First-principles data

ordered W0.5Mo0.5S2 (#38)
functional: r²SCAN+rVV10
relative change in cell parameter a (%) for a relative volume change of 1%: 0.07
Δb/b (%) per 1% ΔV/V: 0.83
per cent change in c-axis length for a unit-cell volume change of 1 per cent: 0.11

SiS2 (P21/c)
functional: r²SCAN+rVV10
relative change in cell parameter a (%) for a relative volume change of 1%: 0.46
Δb/b (%) per 1% ΔV/V: 0.39
per cent change in c-axis length for a unit-cell volume change of 1 per cent: 0.11

Ba3Ge2N2 (#11)
functional: r²SCAN+rVV10
relative change in cell parameter a (%) for a relative volume change of 1%: 0.32
Δb/b (%) per 1% ΔV/V: 0.42
per cent change in c-axis length for a unit-cell volume change of 1 per cent: 0.24

Ba2Ir3O8 (#12)
functional: r2SCAN
relative change in cell parameter a (%) for a relative volume change of 1%: 0.62
Δb/b (%) per 1% ΔV/V: 0.23
per cent change in c-axis length for a unit-cell volume change of 1 per cent: 0.16

magnesite (CMgO3) (#167)
functional: r2SCAN
relative change in cell parameter a (%) for a relative volume change of 1%: 0.24
per cent change in c-axis length for a unit-cell volume change of 1 per cent: 0.53

HfTe3 (#11)
functional: r²SCAN+rVV10
relative change in cell parameter a (%) for a relative volume change of 1%: 0.20
Δb/b (%) per 1% ΔV/V: 0.24
per cent change in c-axis length for a unit-cell volume change of 1 per cent: 0.54

Al2Mg2Se5 (#164)
functional: r²SCAN+rVV10
relative change in cell parameter a (%) for a relative volume change of 1%: 0.21
per cent change in c-axis length for a unit-cell volume change of 1 per cent: 0.57

BaGeSr (#62)
functional: r2SCAN
relative change in cell parameter a (%) for a relative volume change of 1%: 0.39
Δb/b (%) per 1% ΔV/V: 0.33
per cent change in c-axis length for a unit-cell volume change of 1 per cent: 0.28